DFT results

## Pb3Zn2S5 (Cm), neutral S-on-Pb antisite (site 3 of 3), 30-atom cell, from the pure elements
HSE06 results
remark: doubtful: it includes the strain energy of another functional's geometry
defect formation energy: 2.24 eV

## monoclinic Ga6 N5 Sb1 (Pm), V_Ga^× center (site 3 of 6), relative to the pure elements, supercell of 24 atoms
LDA results
remark: doubtful: it includes the strain energy of another functional's geometry
defect formation energy: 0.05 eV

## monoclinic Ag7 Cu2 (C2/m), (100) surface plane, film thickness 17.3 Å
LDA results
density of states within about 0.2 eV of the Fermi level: 0.295 states/eV per atom

## BaPt2Au3 (P6/mmm)
r²SCAN+SOC results
calculated band gap: 0.00 eV

## tetragonal Mg4 Sc1 Zn5 (P4/mmm), (110) surface plane, film thickness 9.2 Å
r2SCAN results
remark: doubtful: the cells may differ in a second way, such as a distortion that only some of them made, so their differences needn't come from the stated change
work function: 3.78 eV

## Ta12Cr (R-3m), (10-11) surface, 9.2 Å film
HSE12 results
work function: 4.18 eV

## triclinic molybdenum nitride trichloride (MoNCl3) (P-1), V_N^× center (site 2 of 2), 40 atoms per supercell
HSE06 results
calculated widest gap near the Fermi level: 0.993 eV
calculated gap between filled and empty levels: 0.494 eV
net spin moment of the cell: 3 μB

## Cu1 In2 Pd8, thin film exposing the (100) face, slab thickness of about 13 Å, indexed in the ordered cell, In atoms nearest the surface replaced with Ag
HSE06 results
calculated band gap: 0.00 eV

## orthorhombic UB2C, (001) surface plane, film thickness 8.1 Å
r2SCAN results
density of states within about 0.2 eV of the Fermi level: 0.958 states/eV per atom

## pyrochlore-type indium disilicate, Co_In center, 1 in every 8 substituted
r2SCAN results
lattice constant a: 9.394 Å
mean distance from the doped site to its 2 nearest neighbours: 1.912 Å
change in volume per atom: -1.200 %

## S2 Se4 Zr3, S_Se^× center (site 2 of 2) in a sheet, relative to the pure elements, supercell of 27 atoms
mBEEF results
remark: doubtful: it includes the strain energy of another functional's geometry
defect formation energy: -0.43 eV

## monoclinic Ba2 Co5 Ge4 (C2/m)
GAM results
density of states within about 0.4 eV of the Fermi level: 0.877 states/eV per atom
spin polarisation near the Fermi level: -32.86 %
largest spin moment on one atom: 1.455 μB

## V3CrSe8 (R-3m), sheet, 2 layers
r²SCAN+rVV10 results
net moment: 0.45 μB per atom

## Ti2WAl (P4/mmm), Ni substituting for Al, 1 in 8
HSE06 results
substitution energy: 1.12 eV

## La6CO5 (C2/m), (010) surface, 16.4 Å film
r²SCAN+D3(BJ)-ATM results
surface energy: 1.28 J/m²

## As2 Hf1 Ni1, thin film exposing the (001) face, thickness ≈ 13 Å, indices referred to the ordered cell
HSE06 results
work function: 4.74 eV

## tetragonal S1 Sn1 Te1 (P4_2mc)
r²SCAN+D3(BJ)-ATM results
density of states within about 0.4 eV of the Fermi level: 0.216 states/eV per atom

## rhombohedral Cu2 Ir3 (R-3m)
r²SCAN+SOC results
density of states within about 0.2 eV of the Fermi level: 0.901 states/eV per atom

## triclinic Ga1 In1 Se2 Te2 (P1)
HSE06 results
energy of formation: -0.35 eV per atom

## orthorhombic Cd1 Te2 Zn1 (Pmc2_1), (010) surface plane, film thickness 7.7 Å
HSE06 results
calculated smallest direct gap: 2.424 eV

## hexagonal K1 Rb1 S4 Sc2 (P-6m2), V_S^× center (site 2 of 2), 32 atoms per supercell
PBEsol results
calculated gap between filled and empty levels: 0.000 eV

## monoclinic Al2 Ca1 O6 Si1 (Cc), Ni_Al center (6-fold site), 1 in every 8 substituted
HISS results
calculated gap between filled and empty levels: 3.184 eV
net spin moment of the cell: 3 μB
largest spin moment on one atom: 2.208 μB

## monoclinic Cs1 Li1 Rb1 Sb1 (P2_1/m)
revTPSS results
median energy of the optical transitions: 2.860 eV

## In3GaP2Sb2 (R3m), (11-20) surface, 4.3 Å film
r2SCAN results
electron affinity: 3.62 eV

## triclinic Se8 Sn3 Zr1 (P-1), Cl_Se center (site 1 of 4), 1 in every 16 substituted
PET-OMat-S (machine-learned potential) results
remark: doubtful: it includes the strain energy of another functional's geometry
substitution energy: -1.39 eV

## tetragonal Ga1 Mo1 Ni14 (P4/mmm), Cu_Ni center (site 1 of 5), 1 in every 28 substituted
PBEsol results
density of states within about 0.4 eV of the Fermi level: 1.323 states/eV per atom
spin polarisation near the Fermi level: -29.86 %
net spin moment of the cell: 7.404 μB
largest spin moment on one atom: 0.715 μB

## cubic Ag1 Ca1 Ga1 Mg1 (F-43m), (110) surface plane, film thickness 7.3 Å
PET-OMAD-S (machine-learned potential) results
surface energy: 0.69 J/m²

## rhombohedral Sb1 Te2 Ti2 (R-3m), atomically thin sheet, number of layers: 1
rVV10 results
calculated band gap: 0.00 eV

## PtNi5 (P4/mmm), (110) surface, 7.3 Å film
optPBE-vdW results
work function: 5.26 eV

## tetragonal Ge1 O6 Ti2 (P4_2/mnm)
SevenNet-0+D3(BJ) (machine-learned potential) results
energy of formation: -2.63 eV per atom

## tetragonal Ag1 Al2 Mn1 (P4/mmm)
PET-OMat-S (machine-learned potential) results
elastic constant C44: 50.65 GPa
Poisson's ratio (Hill average): 0.275
longitudinal speed of sound in a polycrystal: 5.538 km/s
transverse speed of sound in a polycrystal: 3.083 km/s
elastic Debye temperature: 416.1 K

## orthorhombic Ni3 V2 (Cmcm)
PBEsol results
lattice constant a: 12.64 Å
lattice constant b: 4.380 Å
lattice constant c: 4.084 Å
density: 8.166 g/cm³
mean distance to the nearest neighbour: 2.445 Å
shortest distance between two atoms: 2.437 Å